{"compound": "Zn7Al", "space_group": "I4/mmm", "system": "(100) surface, 5.8 Å film", "method": "HISS", "calculated band gap [eV]": 0.00}
{"compound": "monoclinic Mg2La3In4", "space_group": "C2/m, monoclinic", "method": "r2SCAN meta-GGA", "density of states within about 0.4 eV of the Fermi level [states/eV per atom]": 0.589}
{"compound": "triclinic Pb3TeSeBr2", "space_group": "P-1, triclinic", "method": "DFT-LDA", "electron effective mass [m_e]": 0.25}
{"compound": "monoclinic Pd2Pt5Au3Ag", "space_group": "Cm, monoclinic", "method": "r2SCAN meta-GGA", "formation energy [eV/atom]": 0.01}
{"compound": "rhombohedral Sr2In3GaO8", "space_group": "R-3m, rhombohedral", "method": "r2SCAN meta-GGA", "elastic Debye temperature [K]": 319.2}
{"compound": "cubic HfPdCuIn", "space_group": "F-43m, cubic", "system": "(110) facet, d_slab = 13.6 Å", "method": "r2SCAN meta-GGA", "work function [eV]": 4.29}
{"compound": "Sc2Zn2Sn", "system": "(100)-oriented slab, film thickness ~10 Å, plane indexed on the ordered lattice, Y replacing the outermost Sc atoms", "method": "r2SCAN meta-GGA", "density of states within about 0.2 eV of the Fermi level [states/eV per atom]": 0.606}
{"compound": "tetragonal Y2GaSi2", "space_group": "P4/mbm, tetragonal", "system": "Cu dopant on a Ga site, on 1 of 6 sublattice sites", "method": "MS-PBEl", "remark": "doubtful: it includes the strain energy of another functional's geometry", "substitution energy [eV]": 0.17}
{"compound": "orthorhombic Ge2SnSiO8", "space_group": "Imm2, orthorhombic", "method": "WC", "hole mass (harmonic mean over directions) [m_e]": 1.352, "energy of mixing from GeSiO4 and GeSnO4 in the I41md structure [meV/atom]": 41.39}
{"compound": "CoPtZn2", "space_group": "Fm-3m", "system": "Ga substituting for Zn, 1 in 16", "method": "vdW-DF2", "remark": "doubtful", "density of states within about 0.4 eV of the Fermi level [states/eV per atom]": 0.530}
{"compound": "orthorhombic Mo2CoB2", "space_group": "Immm, orthorhombic", "system": "(100) facet, d_slab = 9.4 Å", "method": "r2SCAN meta-GGA", "mean distance to the nearest neighbour [Å]": 2.049, "distance between the film's outermost nuclei [Å]": 7.728, "shortest distance between two atoms [Å]": 1.815}
{"compound": "monoclinic Ir2Cu3Al5", "space_group": "C2/m, monoclinic", "method": "GGA-PBEsol", "density of states within about 0.4 eV of the Fermi level [states/eV per atom]": 0.308}
{"compound": "rhombohedral Pb3CdS2Se2", "space_group": "R3m, rhombohedral", "method": "r2SCAN meta-GGA", "calculated widest gap near the Fermi level [eV]": 0.873, "calculated gap between filled and empty levels [eV]": 0.873}
{"compound": "monoclinic Zr5C4N", "space_group": "C2/m, monoclinic", "system": "O dopant on a C site (site 2 of 2), on 1 of 12 sublattice sites", "method": "r2SCAN meta-GGA", "density of states within about 0.4 eV of the Fermi level [states/eV per atom]": 0.204}
{"compound": "rhombohedral InGa6P5As2", "space_group": "R3m, rhombohedral", "system": "neutral P monovacancy (site 5 of 5), 42-atom cell, chemical potentials of the pure elements", "method": "HSE06 hybrid DFT", "remark": "doubtful: it includes the strain energy of another functional's geometry", "formation energy [eV]": 4.03}
{"compound": "monoclinic BaAg2SnS2Se2", "space_group": "C2, monoclinic", "system": "(100) facet, d_slab = 12.3 Å", "method": "r2SCAN meta-GGA", "surface energy [J/m2]": 0.30}
{"compound": "Pt5Cu", "space_group": "C2/m", "system": "(110) surface, 5.3 Å film", "method": "MEAM (force field)", "surface energy [J/m2]": 2.03}
{"compound": "tetragonal CoGaGe", "space_group": "P4/nmm, tetragonal", "system": "(100) facet, d_slab = 7.8 Å", "method": "DFT-LDA", "work function [eV]": 4.89}
{"compound": "monoclinic In6Ga2Bi", "space_group": "C2/m, monoclinic", "system": "(100) facet, d_slab = 9.6 Å", "method": "HISS+SOC", "remark": "doubtful", "density of states within about 0.2 eV of the Fermi level [states/eV per atom]": 0.360}
{"compound": "elpasolite K2NaCrF6", "method": "DFT-LDA", "largest spin moment on one atom [μB]": 2.949}
{"compound": "orthorhombic LaNiSnSi", "space_group": "Cmcm, orthorhombic", "system": "(001) facet, d_slab = 4.3 Å", "method": "r2SCAN meta-GGA", "work function [eV]": 4.09}
{"compound": "rhombohedral Ni3Au3Te8", "space_group": "R-3m, rhombohedral", "method": "DFT-LDA", "density of states within about 0.4 eV of the Fermi level [states/eV per atom]": 0.639}
{"compound": "c-boron monophosphide", "system": "(110) facet, d_slab = 9.6 Å", "method": "r2SCAN+rVV10", "electron affinity [eV]": 5.07}
{"compound": "LaCr2P2", "space_group": "I4/mmm", "method": "rev-vdW-DF2", "density of states within about 0.2 eV of the Fermi level [states/eV per atom]": 0.870, "spin polarisation near the Fermi level [%]": 31.25, "largest spin moment on one atom [μB]": 0.761}
{"compound": "La4RhPd", "space_group": "P4/mcc", "method": "SevenNet-l3i5 (machine-learned potential)", "remark": "without LO-TO splitting", "highest zone-center phonon [cm-1]": 119}
{"compound": "Cs4RuO4", "space_group": "I4/m", "method": "HSEsol", "remark": "not the ground state", "magnetic moment [μB/atom]": 0.22}
{"compound": "SnGe2SeTe2", "space_group": "Cm", "system": "(010) surface, 4.2 Å film", "method": "GGA-PBEsol", "remark": "doubtful: the k-mesh, or the interpolation on it, may be too coarse", "calculated band gap [eV]": 0.59}
{"compound": "monoclinic Mg4CdZnO6", "space_group": "C2/m, monoclinic", "system": "neutral Mg monovacancy (site 1 of 2), 24-atom cell, chemical potentials of the pure elements", "method": "r2SCAN+D3(BJ)", "formation energy [eV]": 8.70}
{"compound": "hexagonal CuZn15", "space_group": "P-6m2, hexagonal", "method": "BEEF-vdW", "remark": "doubtful", "density of states within about 0.4 eV of the Fermi level [states/eV per atom]": 0.188}
{"compound": "PtCu3", "space_group": "I4/mmm", "method": "r2SCAN meta-GGA", "lattice constant a [Å]": 3.729, "lattice constant c [Å]": 7.205, "density [g/cm³]": 12.78, "mean distance to the nearest neighbour [Å]": 2.593, "shortest distance between two atoms [Å]": 2.593}
{"compound": "TaNbWMo", "space_group": "Cmmm", "method": "GGA-PBEsol", "volume [Å³/atom]": 16.4}
{"compound": "TaNb8", "system": "(100) film, about 10 Å thick", "method": "optPBE-vdW", "calculated band gap [eV]": 0.00}